Computed values

TiNb2TaCo4Si4 (space group Pmm2, no. 25) / PET-OMat-S (machine-learned potential) (remark: doubtful: the cell and its end members may not have kept one structure) / alloy formation enthalpy from the Pmm2 parent compounds Ti3TaCo4Si4 and Nb3TaCo4Si4 9.822 meV atom⁻¹